Relaxed structures from a DFT study of Zn on Si's site near the interface of amorphous SiO2 on amorphous InGaZnO4

They can include metastable forms and reference structures, such as a clean host or a free molecule. Learned potentials proposed many of the starting structures, and made any amorphous part.

A periodic cell (Ga20In20O150Si34Zn21, charge +1, net moment 1 μB), relaxed in HSE06:
245
Lattice="11 0 0 0 11 0 0 0 26.3236" pbc="T T T"
O 6.751 4.637 0.128
Si 9.346 10.179 0.139
Si 2.887 7.695 0.183
O 7.669 10.133 0.155
O 6.699 1.997 0.334
O 9.808 0.645 0.465
Zn 8.878 2.262 0.517
Zn 0.422 5.752 0.575
Ga 6.271 0.266 0.716
O 2.207 2.382 0.674
O 1.341 7.546 0.691
O 9.513 6.132 0.764
O 6.672 7.432 0.802
In 5.17 5.97 0.916
O 2.529 10.454 0.968
O 9.863 9.088 1.235
O 4.007 7.91 1.365
In 8.545 7.518 1.885
Zn 2.727 3.844 2.079
Ga 0.549 8.583 2.139
O 8.96 3.232 2.176
In 1.859 0.911 2.256
O 0.923 4.72 2.256
O 5.912 10.807 2.425
O 4.169 5.214 2.593
Zn 4.511 9.313 2.615
Ga 10.576 3.584 2.925
O 10.447 7.318 3.119
O 0.595 10.303 3.087
O 5.849 2.729 3.159
O 0.38 2.005 3.341
O 1.992 8.175 3.279
O 3.019 2.394 3.437
Zn 7.724 2.451 3.402
O 3.407 10.703 3.488
O 7.918 8.511 3.596
Zn 3.455 6.935 3.674
Ga 5.422 4.405 3.758
O 6.869 5.533 3.83
Zn 7.262 10.281 3.823
In 4.891 1.094 4.027
Zn 0.615 5.95 3.995
O 8.422 0.814 4.204
O 4.923 8.128 4.236
Ga 2.012 9.767 4.275
O 10.214 4.491 4.542
In 10.5 0.593 4.621
Zn 6.615 7.324 4.757
In 9.645 8.126 4.865
O 2.285 6.04 4.971
Ga 2.415 2.115 5.193
O 6.049 10.818 5.271
O 1.582 0.483 5.437
O 4.645 4.509 5.436
In 8.259 4.918 5.368
O 7.17 3.141 5.578
O 10.444 9.78 5.657
O 8.293 6.915 5.805
O 2.551 8.979 5.84
O 4.115 1.8 5.905
Zn 4.877 9.245 5.96
O 0.032 6.989 6.119
In 7.804 1.22 6.334
O 9.974 1.82 6.29
O 1.748 3.482 6.275
Zn 10.744 3.612 6.338
Ga 3.038 4.909 6.299
Ga 1.77 7.462 6.527
Ga 5.553 3.507 6.74
O 6.072 7.955 7.007
O 9.333 4.78 7.289
In 1.924 10.433 7.326
O 8.108 10.472 7.399
O 2.858 6.31 7.474
Ga 4.404 0.95 7.642
O 6.023 1.823 7.599
Ga 9.969 6.564 7.602
Zn 9.966 9.785 7.555
O 4.172 10.13 7.606
O 6.485 4.887 7.691
O 3.889 3.844 7.894
Ga 7.425 8.83 7.863
O 2.654 1.215 8.225
O 9.121 8.085 8.212
O 1.461 8.564 8.249
Zn 10.245 1.608 8.32
O 8.379 2.215 8.438
Zn 5.635 6.606 8.396
O 0.201 10.938 8.45
Ga 2.289 2.975 8.467
Ga 7.889 4.024 8.598
O 0.457 3.196 8.754
O 0.296 6.099 8.85
Ga 6.706 1.509 9.402
In 2.246 6.926 9.426
O 4.296 7.61 9.528
O 6.8 9.152 9.591
O 4.958 0.711 9.704
Ga 10.728 4.601 9.72
In 4.697 9.604 9.694
Zn 4.737 4.055 9.811
O 6.54 3.318 9.941
O 8.895 4.823 9.956
Zn 0.845 9.584 10.006
O 3.034 2.997 10.26
O 6.301 6.17 10.46
O 3.494 5.526 10.626
O 7.609 0.77 10.819
O 2.814 10.091 10.758
In 8.283 9.78 10.862
O 10.271 10.333 10.908
In 3.115 1.092 11.01
O 1.378 7.95 11.128
Ga 7.923 5.823 11.237
Ga 4.773 6.731 11.32
O 0.522 4.924 11.357
O 9.766 2.47 11.496
Zn 2.36 4.253 11.575
O 9.017 7.211 11.696
In 7.739 2.669 11.805
Ga 10.595 0.867 11.913
O 1.286 1.563 12.052
O 4.752 8.465 12.079
O 5.745 2.517 12.402
In 0.118 6.87 12.368
O 7.6 4.625 12.604
Zn 10.593 3.788 12.663
In 2.701 8.883 12.713
O 7.571 9.516 12.79
O 3.631 1.126 13.078
O 4.542 5.717 13.192
O 9.95 0.015 13.49
O 2.448 4.159 13.517
O 2.169 6.852 13.454
Zn 8.524 7.939 13.477
Ga 5.785 9.197 13.514
Si 5.132 1.543 13.567
O 5.962 0.15 13.702
O 10.276 5.457 13.692
O 10.409 8.355 13.741
Zn 7.94 0.211 13.831
O 1.402 10.092 13.758
In 5.96 4.226 13.899
Si 3.081 5.613 13.962
In 1.961 2.04 14.054
O 8.283 2.114 14.091
O 10.923 2.663 14.198
Si 10.88 9.837 14.176
O 6.75 7.766 14.405
O 4.127 9.225 14.504
O 5.082 2.555 14.802
Si 9.541 2.537 15.037
Si 9.832 5.446 15.23
O 6.345 5.327 15.535
O 8.716 6.595 15.51
O 3.237 5.62 15.615
Si 7.07 6.722 15.623
O 9.232 4.014 15.651
O 10.508 9.995 15.761
O 2.185 2.058 16.044
O 0.184 5.763 16.114
Si 4.131 9.699 16.058
O 9.838 1.537 16.271
O 5.497 10.532 16.268
O 8.024 10.759 16.386
O 2.868 10.571 16.524
Si 9.627 10.99 16.662
O 6.704 7.401 17.04
O 4.255 8.439 17.047
Si 6.641 0.199 17.15
O 4.429 3.768 17.117
Si 3.692 5.151 17.069
Si 2.595 1.036 17.189
O 6.423 1.8 17.221
Si 0.547 5.65 17.645
Si 5.14 2.54 17.889
Si 5.33 7.562 17.86
O 3.936 1.466 18.035
O 2.138 4.958 18.01
O 4.489 6.171 18.015
O 10.029 10.753 18.201
O 1.406 0.924 18.289
O 0.682 7.1 18.325
O 10.53 4.647 18.375
O 6.65 10.636 18.655
Si 0.029 0.689 19.071
O 10.183 2.07 19.284
O 5.745 3.161 19.273
O 5.834 8.203 19.256
O 2.764 8.328 19.546
Si 10.486 3.599 19.625
Si 1.4 7.494 19.728
Si 2.162 4.626 19.781
Si 6.052 9.719 19.827
O 1.016 3.594 20.147
O 3.498 3.915 20.141
O 4.555 10.133 20.3
O 1.818 6.059 20.4
Si 5.073 3.936 20.516
O 0.346 10.996 20.487
O 9.473 4.22 20.704
O 5.421 5.486 20.725
O 0.421 8.356 20.663
Si 3.555 8.984 20.827
O 6.997 9.894 21.107
Si 0.82 9.764 21.41
O 4.304 7.799 21.621
O 2.41 9.723 21.699
O 5.339 3.114 21.865
Si 5.282 6.542 21.974
O 6.821 7.09 22.047
Si 9.144 4.054 22.272
O 7.92 3.031 22.418
Si 7.027 10.456 22.633
O 6.351 0.918 22.769
Si 6.455 2.51 22.849
O 9.178 8.104 22.833
O 0.105 9.86 22.835
O 10.468 3.569 23.045
O 8.741 5.48 22.966
Si 8.057 6.974 23.033
O 8.6 10.673 22.987
O 2.536 2.826 23.083
O 4.822 5.827 23.307
Si 9.656 9.543 23.429
O 6.341 9.418 23.63
O 6.157 3.054 24.342
O 2.838 3.17 24.325
Zn 3.848 4.926 24.593
O 7.603 6.998 24.6
Si 10.752 3.533 24.651
O 0.56 2.144 24.941
O 2.828 0.641 25.012
O 9.747 9.516 25.034
O 0.498 4.814 25.226
O 9.25 3.462 25.337
Si 2.083 2.012 25.436
O 3.041 8.861 25.361
In 6.484 8.658 25.46
In 8.454 5.377 25.585
Si 5.971 3.288 25.934
Si 3.329 10.372 25.915
O 3.452 6.266 25.953
O 4.98 10.391 26.052
O 4.474 3.768 26.243

A periodic cell (Ga20In20O150Si34Zn21), relaxed in HSE06:
245
Lattice="11 0 0 0 11 0 0 0 26.3236" pbc="T T T"
O 4.555 3.089 0.01
O 6.493 4.641 0.086
Si 9.501 10.245 0.141
O 6.642 1.718 0.362
O 7.89 10.135 0.376
O 10.066 0.723 0.542
Zn 8.721 2.12 0.542
Zn 0.29 5.816 0.515
O 4.592 10.154 0.465
O 1.483 7.381 0.634
O 9.403 6.197 0.824
O 6.543 7.589 0.79
O 1.865 10.257 0.83
Ga 6.255 10.986 0.773
O 2.047 2.341 0.874
O 10.159 9.143 1.138
In 5.487 5.887 1.376
In 8.47 7.887 1.447
In 0.874 0.828 1.737
Ga 0.913 8.653 1.966
O 8.861 3.241 2.113
Zn 2.442 3.828 2.179
O 0.704 4.735 2.183
O 3.806 5.325 2.503
Zn 4.457 9.501 2.599
O 6.074 10.737 2.567
Ga 10.411 3.63 2.942
O 2.624 8.569 2.869
O 10.956 7.493 3.146
O 5.757 2.721 3.178
O 0.57 10.294 3.195
O 0.31 2.066 3.294
O 6.329 5.509 3.295
O 8.074 8.556 3.349
O 3.463 0.062 3.419
Zn 7.628 2.62 3.445
Ga 4.869 4.247 3.721
Zn 3.464 7.013 3.702
O 3.146 3.125 3.81
Zn 7.508 10.317 3.832
Zn 0.646 5.879 3.924
In 5.093 1.037 4.116
Ga 2.166 10.026 4.143
O 8.475 0.977 4.193
Zn 6.654 7.241 4.181
O 4.987 8.222 4.199
O 10.187 4.517 4.58
In 10.545 0.657 4.701
In 9.721 8.099 4.681
O 2.265 6.142 4.965
Ga 2.544 2.204 5.242
O 1.621 0.623 5.449
O 8.163 6.88 5.358
O 6.292 10.805 5.367
O 7.201 3.177 5.531
O 4.731 4.689 5.525
In 8.231 4.929 5.607
O 9.962 9.883 5.615
O 2.342 9.064 5.682
O 4.242 1.831 5.947
Zn 5.173 9.198 5.979
O 10.98 7.087 6.149
In 7.875 1.209 6.335
O 10.018 1.895 6.332
Ga 3.084 4.998 6.306
O 1.829 3.54 6.423
Zn 10.816 3.679 6.365
Ga 1.749 7.524 6.473
Ga 5.581 3.532 6.751
O 6.202 8 7.162
O 9.45 4.874 7.344
In 2.029 10.464 7.29
O 2.853 6.398 7.439
Zn 9.958 9.849 7.541
O 4.228 10.115 7.513
O 6.138 1.86 7.589
O 6.653 4.9 7.633
Ga 4.53 0.931 7.68
Ga 10.104 6.63 7.713
O 8.078 10.656 7.761
O 4.005 3.903 7.934
Ga 7.481 8.926 8.02
O 2.762 1.236 8.243
O 9.167 8.125 8.196
O 1.519 8.599 8.217
Zn 10.338 1.638 8.345
Ga 2.371 3.013 8.43
O 0.275 10.957 8.364
O 8.497 2.271 8.49
Zn 5.774 6.614 8.456
Ga 7.932 4.03 8.686
O 0.534 3.204 8.814
O 0.382 6.114 8.93
Ga 6.886 1.438 9.357
In 2.314 6.974 9.418
O 4.356 7.613 9.528
O 5.088 0.667 9.633
In 4.768 9.587 9.725
Ga 10.778 4.593 9.765
O 6.859 9.073 9.761
O 6.605 3.281 9.933
Zn 4.806 4.046 9.854
O 8.949 4.898 9.973
Zn 0.893 9.612 9.96
O 3.104 3.014 10.248
O 6.321 6.12 10.452
O 3.506 5.544 10.595
O 2.87 10.113 10.723
O 10.323 10.391 10.826
O 7.683 0.75 10.872
In 3.146 1.108 10.949
In 8.37 9.746 10.968
O 1.4 8.008 11.109
Ga 7.951 5.849 11.267
Ga 4.796 6.72 11.333
O 0.547 4.943 11.4
O 9.785 2.546 11.467
Zn 2.385 4.266 11.547
O 9.03 7.251 11.714
Ga 10.602 0.926 11.844
In 7.748 2.67 11.81
O 1.303 1.593 11.972
O 4.766 8.483 12.069
O 5.742 2.521 12.356
In 0.175 6.896 12.37
O 7.638 4.628 12.611
Zn 10.56 3.849 12.7
In 2.718 8.934 12.724
O 7.633 9.495 12.883
O 3.64 1.127 13.018
O 4.616 5.707 13.084
O 9.959 0.054 13.395
O 2.238 6.872 13.364
Si 5.142 1.527 13.517
O 2.508 4.18 13.48
Ga 5.795 9.182 13.519
O 5.957 0.126 13.634
Zn 8.568 7.895 13.559
O 10.336 5.509 13.736
O 10.458 8.396 13.698
Zn 7.933 0.23 13.798
O 1.404 10.156 13.771
In 5.987 4.202 13.915
Si 3.16 5.641 13.888
In 1.947 2.048 13.959
O 8.268 2.112 14.072
Si 10.864 9.894 14.139
O 10.899 2.663 14.183
O 6.688 7.713 14.357
O 4.146 9.228 14.528
O 5.16 2.5 14.775
Si 9.519 2.547 15.033
Si 9.828 5.469 15.263
O 8.704 6.648 15.422
O 6.416 5.287 15.536
O 3.44 5.735 15.476
O 9.18 4.032 15.602
Si 7.054 6.719 15.595
O 10.339 10.03 15.686
O 2.181 2.026 15.915
Si 4.117 9.718 16.084
O 9.778 1.547 16.273
O 0.063 5.751 16.253
O 5.409 10.664 16.305
O 2.792 10.526 16.492
O 7.907 10.845 16.537
Si 9.526 0.004 16.68
O 4.399 3.766 16.922
Si 3.651 5.171 16.977
O 6.714 7.436 16.993
Si 2.508 1.018 17.087
O 4.282 8.492 17.112
Si 6.514 0.264 17.295
O 6.301 1.86 17.497
O 2.188 5.013 17.663
Si 0.636 5.434 17.714
Si 5.341 7.518 17.839
Si 4.914 2.618 17.906
O 4.556 6.12 17.931
O 3.777 1.478 17.996
O 1.27 0.944 18.107
O 9.989 10.667 18.183
O 10.765 4.277 18.43
O 0.479 6.785 18.586
O 6.459 10.59 18.763
Si 0.025 0.587 19.023
O 5.112 3.364 19.33
O 5.837 8.079 19.276
O 10.165 1.897 19.406
Si 10.538 3.407 19.76
O 2.581 7.794 19.805
Si 5.823 9.603 19.858
Si 1.084 7.204 20.003
O 4.243 9.871 20.138
O 0.567 10.9 20.36
O 0.896 3.359 20.649
O 9.368 4.031 20.685
O 0.169 8.345 20.674
Si 4.775 3.954 20.766
Si 3.399 8.705 20.869
O 3.24 4.365 21.035
O 1.128 5.941 21.013
O 5.566 5.33 21.078
O 6.573 9.766 21.261
Si 1.705 4.501 21.422
Si 0.74 9.687 21.383
O 4.383 7.716 21.686
O 5.127 2.804 21.821
O 2.289 9.434 21.795
Si 5.458 6.583 22.092
Si 8.981 3.827 22.238
O 6.979 7.162 22.156
O 7.709 2.864 22.331
O 10.918 10.015 22.708
Si 6.27 2.326 22.84
Si 6.72 10.222 22.813
O 8.746 5.305 22.872
O 6.185 0.738 22.961
O 8.32 10.331 23.035
O 10.22 3.216 23.085
O 1.58 4.356 23.052
Si 8.214 6.811 23.124
O 9.38 7.916 23.06
Si 9.605 9.484 23.442
O 5.054 6.139 23.611
O 6.016 9.304 23.92
Si 0.39 3.759 24.062
O 5.869 2.999 24.235
Zn 3.487 5.165 24.189
O 1.182 2.504 24.727
O 2.15 6.356 24.713
O 7.699 6.753 24.665
O 9.892 9.738 25
In 5.808 7.689 25.117
O 10.759 4.707 25.21
O 2.887 8.937 25.22
O 3.025 0.708 25.306
O 3.569 3.4 25.302
O 8.088 3.149 25.382
Si 2.464 2.184 25.641
In 8.552 5.101 25.685
Si 6.342 3.101 25.782
Si 2.637 7.41 25.787
Si 3.106 10.283 26.101
O 4.153 6.943 26.266

A periodic cell (Ga20In20O150Si34Zn21), relaxed in HSE06:
245
Lattice="11 0 0 0 11 0 0 0 26.3236" pbc="T T T"
O 4.321 3.047 0.045
O 6.521 4.43 0.136
O 6.658 1.742 0.244
Si 9.468 10.254 0.185
O 7.848 10.131 0.419
O 4.509 10.317 0.424
Zn 8.674 2.128 0.624
Zn 0.179 5.909 0.601
O 1.459 7.392 0.65
O 10.002 0.707 0.674
O 6.507 7.544 0.654
Ga 6.214 10.988 0.746
O 1.93 2.356 0.93
O 1.799 10.261 0.879
O 9.264 6.191 0.998
O 10.117 9.106 1.131
In 5.408 5.917 1.31
In 8.363 7.94 1.455
In 0.825 0.834 1.814
Ga 0.895 8.668 1.974
O 8.783 3.269 2.159
Zn 2.354 3.853 2.201
O 0.624 4.761 2.22
O 3.745 5.323 2.459
O 6.028 10.764 2.541
Zn 4.408 9.543 2.626
O 2.61 8.595 2.88
Ga 10.345 3.649 2.985
O 5.715 2.737 3.141
O 6.244 5.55 3.212
O 10.961 7.517 3.179
O 0.526 10.293 3.24
O 3.414 0.094 3.435
O 0.252 2.092 3.353
O 8.017 8.589 3.362
Zn 7.581 2.654 3.518
Ga 4.819 4.267 3.689
Zn 3.432 7.026 3.698
O 3.108 3.14 3.813
Zn 7.458 10.347 3.839
Zn 0.602 5.889 3.97
In 5.052 1.07 4.12
O 8.438 0.988 4.22
Zn 6.613 7.234 4.169
O 4.959 8.236 4.203
Ga 2.131 10.04 4.171
O 10.146 4.53 4.625
In 10.51 0.662 4.742
In 9.685 8.108 4.68
O 2.251 6.148 4.966
Ga 2.516 2.216 5.254
O 8.127 6.875 5.323
O 6.242 10.826 5.362
O 1.599 0.631 5.471
O 7.175 3.189 5.523
O 4.721 4.702 5.504
O 9.922 9.881 5.633
In 8.207 4.943 5.686
O 2.329 9.072 5.699
O 4.226 1.86 5.953
Zn 5.161 9.199 5.992
O 10.961 7.093 6.157
Ga 3.078 5.008 6.303
In 7.852 1.215 6.359
O 9.991 1.905 6.36
O 1.816 3.556 6.432
Zn 10.804 3.683 6.392
Ga 1.732 7.532 6.482
Ga 5.553 3.531 6.742
O 6.208 8.008 7.171
In 2.023 10.466 7.314
O 9.454 4.888 7.381
O 2.849 6.409 7.436
O 4.221 10.116 7.523
O 6.124 1.871 7.595
O 6.662 4.895 7.62
Zn 9.95 9.851 7.558
Ga 4.526 0.93 7.691
Ga 10.117 6.641 7.742
O 8.064 10.66 7.769
O 3.997 3.919 7.93
Ga 7.478 8.932 8.047
O 2.759 1.243 8.236
O 9.164 8.128 8.212
O 1.507 8.597 8.231
Zn 10.322 1.637 8.372
Ga 2.368 3.016 8.436
O 0.265 10.96 8.375
O 8.481 2.273 8.502
Zn 5.786 6.618 8.462
Ga 7.919 4.03 8.718
O 0.53 3.201 8.818
O 0.395 6.111 8.946
Ga 6.871 1.449 9.377
In 2.33 6.968 9.423
O 4.368 7.611 9.526
O 5.087 0.669 9.639
Ga 10.784 4.588 9.779
O 6.873 9.085 9.79
In 4.78 9.586 9.756
O 6.595 3.288 9.947
Zn 4.802 4.043 9.859
O 8.959 4.885 9.992
Zn 0.902 9.602 9.984
O 3.107 3.005 10.248
O 6.351 6.128 10.444
O 3.526 5.536 10.596
O 2.877 10.115 10.722
O 10.346 10.4 10.847
O 7.688 0.759 10.875
In 3.139 1.108 10.982
In 8.385 9.771 11
O 1.432 7.991 11.118
Ga 7.969 5.844 11.285
Ga 4.823 6.712 11.33
O 0.574 4.933 11.403
O 9.809 2.539 11.48
Zn 2.408 4.255 11.563
O 9.056 7.24 11.722
In 7.777 2.65 11.848
Ga 10.638 0.929 11.879
O 1.327 1.623 12.018
O 4.803 8.487 12.048
O 5.764 2.514 12.37
In 0.205 6.878 12.377
O 7.65 4.618 12.618
Zn 10.608 3.829 12.712
In 2.757 8.908 12.725
O 7.671 9.5 12.92
O 3.657 1.116 13.039
O 4.648 5.7 13.066
O 9.987 0.046 13.415
O 2.275 6.857 13.387
Si 5.16 1.522 13.527
O 2.546 4.17 13.495
Ga 5.831 9.173 13.517
O 5.984 0.127 13.644
Zn 8.604 7.883 13.565
O 10.367 5.492 13.737
O 10.499 8.389 13.679
O 1.45 10.155 13.721
Zn 7.959 0.208 13.914
In 6.002 4.198 13.924
Si 3.208 5.629 13.901
In 1.998 2.056 14.031
O 8.307 2.107 14.093
Si 10.921 9.883 14.115
O 10.942 2.658 14.203
O 6.701 7.674 14.327
O 4.173 9.194 14.505
O 5.139 2.507 14.777
Si 9.561 2.546 15.052
Si 9.863 5.47 15.269
O 8.733 6.651 15.402
O 6.472 5.261 15.544
O 3.555 5.69 15.474
O 9.225 4.03 15.619
Si 7.083 6.706 15.582
O 10.474 10.012 15.675
O 2.196 2.028 16.003
Si 4.168 9.677 16.064
O 9.832 1.527 16.274
O 0.09 5.784 16.252
O 5.518 10.54 16.262
O 8.007 10.767 16.417
O 2.893 10.552 16.466
Si 9.62 10.97 16.642
O 4.493 3.756 17.002
Si 3.724 5.149 16.997
O 6.741 7.443 16.968
Si 2.613 1.01 17.148
O 4.287 8.447 17.089
Si 6.624 0.196 17.209
O 6.425 1.794 17.308
O 2.233 5.028 17.601
Si 0.681 5.424 17.701
Si 5.377 7.515 17.83
Si 5.107 2.574 17.883
O 3.929 1.463 18.003
O 4.619 6.108 17.953
O 10.058 10.611 18.136
O 1.423 0.821 18.218
O 10.84 4.219 18.363
O 0.513 6.74 18.62
O 6.588 10.591 18.707
Si 0.082 0.506 19.022
O 5.889 8.115 19.247
O 10.233 1.837 19.326
O 5.604 3.217 19.294
Si 10.618 3.343 19.695
O 2.607 7.912 19.694
Si 5.888 9.647 19.81
Si 1.22 7.12 20.008
O 4.306 9.954 20.038
O 3.352 4.042 20.234
O 0.444 10.749 20.375
O 0.939 3.274 20.601
Si 4.906 3.896 20.576
O 9.404 3.955 20.57
O 0.282 8.153 20.829
Si 3.431 8.803 20.764
O 1.506 5.812 20.894
O 5.463 5.369 20.993
Si 2.047 4.293 21.169
O 6.598 9.828 21.233
Si 0.762 9.585 21.419
O 4.402 7.804 21.579
O 2.351 9.509 21.737
O 5.164 2.921 21.839
Si 5.422 6.629 21.994
Si 9.027 3.891 22.123
O 6.942 7.195 22.112
O 7.743 2.943 22.342
O 8.772 5.397 22.634
O 2.403 4.075 22.69
Si 6.307 2.391 22.82
O 10.978 9.914 22.771
Si 6.768 10.287 22.781
O 6.209 0.801 22.943
O 10.255 3.371 23.038
O 8.375 10.427 22.966
Si 8.169 6.803 23.078
O 9.27 7.965 23.173
O 4.955 6.239 23.513
Si 9.596 9.525 23.463
Zn 3.174 5.394 23.698
O 6.112 9.361 23.918
O 6.023 3.017 24.296
Si 10.526 3.512 24.621
O 2.033 6.511 24.62
O 7.585 6.573 24.588
O 0.81 2.567 24.925
In 5.724 7.671 24.978
O 9.844 9.859 25.015
O 10.637 5.002 25.242
O 2.847 8.987 25.244
O 2.752 0.743 25.291
O 9.078 3.1 25.341
O 3.379 3.355 25.311
Si 2.19 2.216 25.657
In 8.465 5.127 25.807
Si 2.577 7.441 25.757
Si 5.918 3.034 25.874
Si 2.998 10.346 26.102
O 4.098 6.953 26.218

A periodic cell (Ga20In20O150Si34Zn21, charge -1, net moment 1 μB), relaxed in HSE06:
245
Lattice="11 0 0 0 11 0 0 0 26.3236" pbc="T T T"
O 6.579 4.436 0.142
Si 9.465 10.248 0.182
O 6.714 1.737 0.31
O 7.85 10.095 0.423
O 4.403 3.08 0.48
Zn 0.252 5.896 0.512
O 4.525 10.339 0.47
Zn 8.675 2.143 0.617
O 1.475 7.434 0.619
O 6.534 7.505 0.65
O 9.98 0.701 0.679
Ga 6.243 0.003 0.766
O 1.85 2.408 0.892
O 9.337 6.198 0.945
O 1.822 10.303 0.873
O 10.136 9.112 1.127
In 5.429 5.868 1.278
In 8.391 7.916 1.428
In 0.815 0.869 1.77
Ga 0.914 8.693 1.943
Zn 2.5 3.842 2.065
O 8.853 3.295 2.153
O 0.717 4.782 2.181
O 3.784 5.383 2.487
Zn 4.406 9.572 2.573
O 6.059 10.755 2.564
Ga 10.433 3.677 2.942
O 2.629 8.621 2.871
O 5.768 2.745 3.201
O 6.294 5.539 3.211
O 0.004 7.553 3.183
O 0.54 10.323 3.229
O 8.052 8.577 3.34
O 0.295 2.107 3.357
O 3.447 0.114 3.46
Zn 7.638 2.686 3.493
Ga 4.851 4.281 3.69
Zn 3.474 7.051 3.673
O 3.132 3.191 3.79
Zn 7.508 10.339 3.829
Zn 0.694 5.908 3.868
In 5.109 1.057 4.125
Zn 6.641 7.236 4.136
O 8.461 1.006 4.198
O 4.989 8.251 4.203
Ga 2.148 10.054 4.152
O 10.208 4.565 4.59
In 10.533 0.673 4.716
In 9.714 8.122 4.671
O 2.276 6.186 4.966
Ga 2.546 2.22 5.197
O 8.146 6.899 5.334
O 6.304 10.823 5.376
O 1.614 0.649 5.468
O 7.229 3.218 5.537
O 4.749 4.717 5.512
In 8.276 4.96 5.631
O 9.852 9.919 5.629
O 2.311 9.089 5.691
O 4.241 1.857 5.94
Zn 5.198 9.2 5.97
O 10.97 7.149 6.177
In 7.883 1.222 6.329
O 10.02 1.927 6.335
Zn 10.845 3.704 6.336
Ga 3.094 5.014 6.277
O 1.853 3.553 6.416
Ga 1.753 7.532 6.462
Ga 5.596 3.554 6.738
O 6.219 8.021 7.187
In 2.042 10.481 7.299
O 9.487 4.904 7.363
O 2.838 6.392 7.436
O 4.241 10.121 7.494
O 6.159 1.883 7.568
O 6.676 4.907 7.649
Zn 9.942 9.884 7.551
Ga 4.557 0.939 7.668
Ga 10.12 6.665 7.739
O 8.029 10.709 7.836
O 4.034 3.916 7.938
Ga 7.484 8.948 8.059
O 9.176 8.162 8.223
O 1.558 8.616 8.249
O 2.792 1.24 8.255
Zn 10.375 1.669 8.333
Ga 2.409 3.02 8.421
O 0.278 10.973 8.353
O 8.531 2.276 8.491
Zn 5.808 6.608 8.461
Ga 7.937 4.018 8.707
O 0.575 3.221 8.816
O 0.386 6.15 8.966
Ga 6.955 1.371 9.319
In 2.347 6.965 9.419
O 4.388 7.597 9.525
O 5.14 0.645 9.602
In 4.787 9.577 9.707
Ga 10.801 4.602 9.759
O 6.877 9.044 9.805
O 6.634 3.235 9.935
Zn 4.845 4.015 9.854
O 8.972 4.88 9.984
Zn 0.928 9.583 9.968
O 3.141 2.997 10.252
O 6.345 6.085 10.458
O 3.526 5.53 10.597
O 2.907 10.1 10.717
O 10.365 10.356 10.833
O 7.725 0.71 10.867
In 3.154 1.095 10.96
In 8.408 9.708 11.004
O 1.452 7.979 11.134
Ga 7.974 5.823 11.283
Ga 4.823 6.692 11.336
O 0.579 4.918 11.399
O 9.808 2.513 11.466
Zn 2.418 4.242 11.555
O 9.046 7.235 11.719
Ga 10.636 0.9 11.846
In 7.768 2.624 11.802
O 1.33 1.586 11.995
O 4.801 8.449 12.072
O 5.767 2.492 12.368
In 0.216 6.859 12.377
O 7.661 4.588 12.61
Zn 10.594 3.81 12.69
In 2.763 8.888 12.732
O 7.67 9.468 12.924
O 3.658 1.099 13.029
O 4.645 5.667 13.082
O 9.991 0.022 13.391
O 2.274 6.829 13.405
Si 5.159 1.501 13.526
O 2.537 4.142 13.488
Ga 5.829 9.15 13.526
O 5.981 0.104 13.637
Zn 8.6 7.853 13.58
O 10.338 5.475 13.717
O 10.496 8.364 13.675
O 1.447 10.128 13.735
Zn 7.959 0.195 13.863
In 6.015 4.169 13.919
Si 3.203 5.594 13.913
In 1.99 2.029 14.01
O 8.303 2.083 14.075
Si 10.912 9.861 14.109
O 10.939 2.642 14.185
O 6.699 7.664 14.359
O 4.175 9.186 14.517
O 5.145 2.484 14.779
Si 9.557 2.519 15.032
Si 9.851 5.441 15.254
O 8.725 6.623 15.414
O 6.466 5.234 15.544
O 3.533 5.637 15.491
O 9.214 4.001 15.602
Si 7.073 6.679 15.603
O 10.431 9.985 15.661
O 2.209 2.008 15.981
Si 4.165 9.672 16.075
O 0.093 5.746 16.218
O 9.832 1.499 16.25
O 5.5 10.557 16.277
O 2.876 10.529 16.471
O 7.986 10.764 16.453
Si 9.601 10.95 16.642
Si 3.687 5.116 17.024
O 6.727 7.391 17.001
Si 2.601 0.995 17.139
O 4.485 3.737 17.059
O 4.295 8.442 17.096
Si 6.605 0.191 17.244
O 6.407 1.787 17.377
O 2.189 4.979 17.614
Si 0.649 5.441 17.695
Si 5.356 7.493 17.856
O 3.904 1.433 18.017
Si 5.077 2.551 17.952
O 4.566 6.102 17.967
O 10.06 10.595 18.131
O 1.399 0.825 18.193
O 10.732 4.319 18.404
O 0.532 6.824 18.521
O 6.567 10.558 18.729
Si 0.059 0.533 19.004
O 10.192 1.865 19.23
O 5.863 8.092 19.272
O 5.526 3.161 19.39
Si 10.515 3.365 19.69
O 2.607 7.925 19.698
Si 5.877 9.622 19.847
Si 1.189 7.169 19.948
O 4.302 9.943 20.086
O 3.266 4.021 20.256
O 0.42 10.826 20.384
O 0.836 3.299 20.586
O 9.254 3.857 20.575
Si 4.807 3.871 20.653
O 0.246 8.217 20.744
O 1.4 5.83 20.791
Si 3.409 8.797 20.801
O 5.368 5.353 21.02
Si 1.942 4.33 21.155
O 6.605 9.811 21.258
Si 0.727 9.625 21.395
O 4.354 7.794 21.634
O 2.309 9.527 21.731
O 5.044 2.942 21.953
Si 5.348 6.591 22.053
O 6.877 7.152 22.124
Si 8.94 3.884 22.15
O 7.601 3.051 22.485
O 8.807 5.435 22.578
O 2.242 4.15 22.674
O 10.936 9.926 22.745
Si 6.747 10.306 22.804
O 6.158 0.808 22.938
Si 6.186 2.412 22.948
O 10.182 3.328 23.018
O 8.351 10.487 22.997
Si 8.143 6.803 23.055
O 9.205 8.005 23.121
Si 9.56 9.548 23.455
O 4.918 6.188 23.568
Zn 3.129 5.192 23.921
O 6.116 9.357 23.934
O 5.851 2.915 24.449
Si 10.524 3.447 24.595
O 2.068 6.6 24.57
O 7.603 6.557 24.575
O 0.742 2.435 24.902
In 5.73 7.645 24.976
O 9.836 9.842 25.012
O 3.12 3.594 25.205
O 10.68 4.944 25.203
O 2.877 9.063 25.238
O 2.836 0.839 25.321
O 9.067 3.09 25.327
Si 2.207 2.328 25.617
Si 2.601 7.506 25.724
In 8.494 5.107 25.79
Si 5.827 3.027 26.05
Si 3.028 10.423 26.099
O 4.104 7.007 26.235
